{"formula": "Ba2BrInO3", "sg": "P4/nmm", "xc": "DFT (r2SCAN)", "heat of formation [eV atom⁻¹]": -2.55}
{"formula": "Au4CuSn4", "sg": "I-42m", "xc": "MACE-MPA-0 (machine-learned potential)", "Hill-averaged shear modulus G_H [GPa]": 9.09, "E_Hill [GPa]": 26.04, "C11 [GPa]": 91.84, "C12 [GPa]": 49.42, "C13 [GPa]": 49.94, "C33 [GPa]": 94.42}
{"formula": "cubic perovskite O3RbTa", "xc": "r2SCAN0", "calculated E_g (direct) [eV]": 4.912}
{"formula": "Nb8Sn3AuC4", "sg": "Imm2", "case": "at 3 GPa", "xc": "DFT-PBEsol", "electronic DOS in a window of about ±0.4 eV centered on the Fermi energy [states/eV per atom]": 0.492}
{"formula": "Cu8In3Sn", "sg": "R3m", "xc": "optPBE-vdW", "heat of formation [eV atom⁻¹]": 0.03}
{"formula": "SrRuFeO6", "sg": "P-31c", "case": "-4.5% biaxial strain in the (0001) plane", "xc": "M05", "remark": "doubtful", "largest single-site spin moment (m_max) [μ_B]": 2.639}
{"formula": "Al6InSb7", "sg": "R3", "xc": "revTPSS", "electron band mass [mₑ]": 0.30}
{"formula": "Ba3GeO", "sg": "Pm-3m", "xc": "DFT-PBEsol", "bulk modulus B [GPa]": 42}
{"formula": "AlBN2", "sg": "R3m", "xc": "DFT (r2SCAN)", "remark": "doubtful", "direction-averaged hole mass m_h (harmonic mean) [mₑ]": 0.671}
{"formula": "Al2O7Si2", "sg": "Fd-3m", "case": "in the unit cell of Sc2Si2O7", "xc": "PET-OMat-S (machine-learned potential)", "lowest optical-branch frequency at the BZ center (negative for an imaginary mode) [cm-1]": -234.0}
{"formula": "CoNb", "sg": "R-3m", "xc": "DFT (r2SCAN)", "net spin moment [μB per atom]": 0.75}
{"formula": "wurtz-stannite Cu2FeS4Si", "case": "spin-parallel state", "xc": "hybrid DFT (HSE06)", "calculated VBM–CBM gap [eV]": 1.95}
{"formula": "Au3Cu2La2", "sg": "C2/m", "case": "in the unit cell of La2Pd2Au3", "xc": "DFT (r2SCAN)", "electronic DOS in a window of about ±0.2 eV centered on the Fermi energy [states/eV per atom]": 0.607}
{"formula": "B2 MnNi", "sg": "Pm-3m", "xc": "v2-sregTM", "electronic DOS in a window of about ±0.2 eV centered on the Fermi energy [states/eV per atom]": 0.763, "mean Fermi velocity ⟨v_F⟩ [10⁵ m/s]": 3.118, "spin polarisation of the electronic states near the Fermi level [%]": -62.56, "largest single-site spin moment (m_max) [μ_B]": 3.528}
{"formula": "ordered ZnSe0.125Te0.875", "sg": "Pmm2", "xc": "LAK", "remark": "doubtful: it includes the strain energy of another functional's geometry", "heat of formation [eV atom⁻¹]": -0.62}
{"formula": "Pd6Si", "sg": "P4/mmm", "case": "at 6 GPa", "xc": "DFT (r2SCAN)", "a [Å]": 3.875, "unit-cell parameter c [Å]": 6.814, "mass density [g cm⁻³]": 10.82, "nearest-neighbor distance averaged over all atoms [Å]": 2.491, "min. Pd–1NN distance [Å]": 2.391, "longest Pd–neighbour distance in the first coordination sphere [Å]": 2.788}
{"formula": "Mg5Sr", "sg": "P6/mmm", "xc": "DFT (r2SCAN)", "lowest optical-branch frequency at the BZ center (negative for an imaginary mode) [cm-1]": 74.03}
{"formula": "BScN2", "sg": "P-3m1", "xc": "HLE16", "remark": "doubtful", "orientationally averaged electronic relative permittivity ε_r,∞": 6.921, "long-wavelength index of refraction (isotropic average)": 2.631}
{"formula": "Nb2V9", "sg": "C2/m", "xc": "DFT-PBEsol", "electronic DOS in a window of about ±0.4 eV centered on the Fermi energy [states/eV per atom]": 1.564}
{"formula": "Pd3Rh", "sg": "Pmmn", "xc": "HSE12s", "calculated VBM–CBM gap [eV]": 0.00}
{"formula": "ordered Mg0.2Zn0.8Se0.4Te0.6", "sg": "R3m", "case": "uniaxial [11-20] strain of -2%", "xc": "hybrid DFT (HSE06)", "calculated E_g (direct) [eV]": 1.523}
{"formula": "ordered Sn0.5Si3.5C", "sg": "Cm", "case": "(001) in-plane biaxial strain of -0.8%", "xc": "hybrid DFT (HSE06)", "remark": "doubtful", "calculated VBM–CBM gap [eV]": 0.26}
{"formula": "NiCo6Ag", "sg": "P4/mmm", "case": "at 6 GPa", "xc": "DFT-PBEsol", "average volume per atom [Å3/atom]": 10.9}
{"formula": "CrPt3Ti4", "sg": "P4/mmm", "case": "in the unit cell of Ti4CrNi3", "xc": "DFT-PBEsol", "electronic DOS in a window of about ±0.2 eV centered on the Fermi energy [states/eV per atom]": 0.987}
{"formula": "BeP2", "sg": "P21/c", "xc": "hybrid DFT (HSE06)", "calculated VBM–CBM gap [eV]": 1.77}
{"formula": "InAlPAs", "sg": "Pmm2", "xc": "DFT-PBEsol", "remark": "without LO-TO splitting", "highest-frequency Γ mode without LO–TO splitting [cm-1]": 399}
{"formula": "ordered Sc2SnTe0.25Se0.75", "sg": "R-3m", "xc": "r2SCAN+SOC", "heat of formation [eV atom⁻¹]": -1.18}
{"formula": "BaHO2V", "sg": "P4/mmm", "xc": "PBEsol+DMFT", "maximum dynamically screened moment of a d shell in the paramagnetic state [μ_B]": 1.908, "maximum equal-time d-shell moment [μ_B]": 2.210, "quasiparticle mass enhancement": 7.432}
{"formula": "AlPdPt2", "sg": "P4/mmm", "xc": "RPA@PBEsol", "remark": "doubtful: it includes the strain energy of another functional's geometry", "heat of formation [eV atom⁻¹]": -0.69}
{"formula": "PtV8", "sg": "I4/mmm", "xc": "DFT-PBEsol", "heat of formation [eV atom⁻¹]": -0.21}
{"formula": "TaCoTe2", "sg": "P21/c", "case": "at 6 GPa", "xc": "r2SCAN+D3(BJ)", "electronic DOS in a window of about ±0.4 eV centered on the Fermi energy [states/eV per atom]": 0.669}
{"formula": "ordered Rb2Al2.5In0.5", "sg": "Imm2", "xc": "hybrid DFT (HSE06)", "calculated E_g (direct) [eV]": 0.643}